At the r2SCAN ΔSCF on HSE06 geometries level, a Zr atom (bonded to 1 H at 2.02 Å and 6 O at 2.15 to 2.33 Å; bonded to the added H; 1.5 Å into the orthorhombic Hf0.5Zr0.5O2 from the interface) at an O vacancy with added H (charge 0; spin moment 1 μB; 0.7 Å into the orthorhombic Hf0.5Zr0.5O2 from the interface) in a stack of o-Hf$_{0.5}$Zr$_{0.5}$O$_2$(100)/a-SiO$_2$ heterostructure (remark: atoms' shifts narrowly missed their lab check; one small model of the interface; the alloy is an ordered stand-in; the mean of any spin-split line) shows a Zr 3d CLS vs. the same atom with the defect absent of -1.37 eV.